Simulation summary

| compound | symmetry | system | functional | remark | result |
|---|---|---|---|---|---|
| intermetallic AuCu₅ | Pmmn, No. 59 | +1.5% axial strain in the [001] direction | DFT (LDA) | - | density of states within about 0.4 eV of the Fermi level 0.290 states/eV per atom |
| rubidium indium bismuth bromide (Rb₂InBiBr₆) | Fm3̄m, No. 225 | - | DFT-r2SCAN | - | hole mass (harmonic mean over directions) 0.071 m_e; median energy of the optical transitions 2.760 eV |
| WPS₅ | C2/c, No. 15 | - | optPBE-vdW | - | density of states within about 0.4 eV of the Fermi level 0.358 states/eV per atom |
| intermetallic Ca₄NiPd₃Zn₂ | C2, No. 5 | - | r2SCAN+rVV10 | - | calculated band gap 0.00 eV |
| SnAg₂Se₂Te | Cmc2₁, No. 36 | pressurized to 1 GPa | PBE0-1/3 | - | calculated smallest direct gap 2.129 eV |
| C10H24Cu2N4O8 | P-1 | at 0.5 GPa | PBEsol+U+SOC | not the ground state | largest spin moment on one atom 0.665 μB; largest orbital moment on one atom, in size 0.075 μB |
| RuRhCo | Pmm2 | - | LDA (VWN) | - | density of states within about 0.2 eV of the Fermi level 1.468 states/eV per atom; spin polarisation near the Fermi level -7.54 %; largest spin moment on one atom 1.466 μB |
| intermetallic Ru₃CuGa₄ | R3̄m, No. 166 | - | MACE-MPA-0 (machine-learned potential) | - | volume 13.8 Å³ per atom |